{"compound": "ZrYP₂", "space_group": "#166", "method": "PBEsol", "electronic density of states near the Fermi level (within about 0.2 eV) [states/eV per atom]": 0.385, "Fermi-surface average of v_F [10⁵ m/s]": 6.252, "G_VRH [GPa]": 73.12, "Hill-averaged Young's modulus [GPa]": 181.8, "elastic stiffness c11 [GPa]": 209.8, "elastic stiffness c12 [GPa]": 58.07}
{"compound": "ZrSc₃", "space_group": "#221", "method": "WC", "electronic density of states near the Fermi level (within about 0.2 eV) [states/eV per atom]": 1.618}
{"compound": "TiZrTe₄", "space_group": "#12", "system": "1 GPa", "method": "LAK", "electronic density of states near the Fermi level (within about 0.2 eV) [states/eV per atom]": 0.304}
{"compound": "Ca2HgNP", "space_group": "P4/mmm", "method": "r2SCAN", "electronic density of states near the Fermi level (within about 0.2 eV) [states/eV per atom]": 0.173, "G_VRH [GPa]": 43.75, "Hill-averaged Young's modulus [GPa]": 109.5, "elastic stiffness c11 [GPa]": 137.9, "elastic stiffness c12 [GPa]": 29.37, "elastic stiffness c13 [GPa]": 43.64}
{"compound": "Rh₄TiZn₃", "space_group": "#123", "system": "constrained to the Al₃TiRh₄ lattice", "method": "vdW-DF", "electronic density of states near the Fermi level (within about 0.2 eV) [states/eV per atom]": 0.368}
{"compound": "Cu₃ZrSc₂", "space_group": "#123", "method": "PBEsol", "electronic density of states near the Fermi level (within about 0.2 eV) [states/eV per atom]": 0.941, "G_VRH [GPa]": 35.29, "Hill-averaged Young's modulus [GPa]": 95.34, "elastic stiffness c11 [GPa]": 129.6, "elastic stiffness c12 [GPa]": 97.60, "elastic stiffness c13 [GPa]": 89.25}
{"compound": "α′-InAg₃", "system": "-0.5% [111] uniaxial strain", "method": "HISS", "electronic density of states near the Fermi level (within about 0.2 eV) [states/eV per atom]": 0.233, "Fermi-surface average of v_F [10⁵ m/s]": 14.95}
{"compound": "ruthenium monoaluminide", "space_group": "#198", "method": "HISS", "electronic density of states near the Fermi level (within about 0.2 eV) [states/eV per atom]": 0.491}